Computed values

When the reaction CH2C(OH)CHCO* → CH2C(O)CHCO* + H* on Ru(0001) is calculated with r2SCAN+rVV10//rev-vdW-DF2 (remark: not checked against measurements), the ΔE_rxn (species adsorbed separately) is -0.61 eV.